| Crystal | Functional | Result |
|---|---|---|
| a Σ3 twist (110) grain boundary in Mo with O in hole 1 | LDA (SIESTA, unrelaxed, basis: double-ζ polarised, transmission mesh ang: 130) | specific resistance 1.137 fΩ m² |
| Ga substituting for Si in plane 3 (site 1, 4 Si neighbors) at the a-Ti0.50Si0.50/Si interface, sample 2 | r2SCAN (VASP, relaxed, k points: 4) | segregation energy relative to the bulk -1.04 eV; change in electron Schottky barrier height 0.263 eV; V_doped − V_undoped 0.143 Å^3 |
| Ru (11-23) GB + S interstitial (site #3) | PET-MAD (a learned potential) | energy of segregation per defect -1.81 eV; grain boundary formation energy 0.576 J m⁻²; grain boundary excess volume 0.579 angstrom |
| Se migration along Si²⁺-O-Si⁴⁺ at the Si(001)/SiO2 interface (model A, across site 29, Si-O-Si angle 171°) | PET-MAD (a learned potential) | ΔEf referenced to the same atom in the Si crystal 2.38 eV; Em 0.369 eV |
| chemisorbed oxygen on Mo/Nb(110) capped with one monolayer of Nb | BEEF-vdW (Quantum ESPRESSO) | oxygen adsorption energy (θ = 1/4 ML) -4.88 eV; adsorption energy E_ads of the O added between 1/4 and 1/2 ML -4.65 eV; ΔΦ at 1/4 ML 0.06 eV; perpendicular O vibrational frequency at 1/4 ML 471 cm⁻¹ |
| Si⁰–Si²⁺–O diffusion pathway for oxygen at the interface between (001) silicon and SiO2 (model B, entry 8: Si–Si = 2.35 Å, Si–O–Si = 137°) | PET-MAD (a learned potential) | hop reaction energy (EFS − EIS) 5.73 eV; Em 5.86 eV |
| In substituting for Si in atomic layer 2 of the interface between amorphous Mo0.33Si0.67 and Si (site 4, coordinated by 1 Mo and 2 Si, sample 1) | PET-MAD (a learned potential, unrelaxed) | segregation energy relative to the bulk -0.213 eV |
| Tl migration along O-Si⁴⁺-O at the Si(001)/SiO2 interface under +5.0% strain (model A, around site 30, Si-O-Si angles 161° and 154°) | PET-MAD (a learned potential) | hop reaction energy (EFS − EIS) 0.0909 eV; Em 0.296 eV |
| second variant of the Σ3 twist (110) copper grain boundary with a tight-site vacancy and an impurity S atom occupying interstice 3 | PET-MAD (a learned potential) | energy of segregation per defect -0.838 eV; grain boundary formation energy 0.503 J m⁻²; grain boundary excess volume 0.820 angstrom |
| CFCl + H3Si–NH2 insertion reaction | OrbMol (a learned potential, on PBE0 structures) | BE of the complex 17.07 kJ/mol; barrier to insertion 91.38 kJ/mol; product energy relative to separated reactants -198.05 kJ/mol |
| Σ13(320) grain boundary in Ir with a vacancy at the loose site | PET-MAD (a learned potential) | energy of segregation per defect 0.189 eV; grain boundary formation energy 2.81 J m⁻²; grain boundary excess volume 0.946 angstrom |
| Si diffusion via Si⁰-Si⁺-O at the SiO2/Si(111) interface (model A, entry 19, d(Si-Si) = 2.30 Å, ∠Si-O-Si = 135°) | HSE06 (VASP, on relaxed structures) | ΔEf referenced to the same atom in the Si crystal 2.57 eV; Em 0.0290 eV |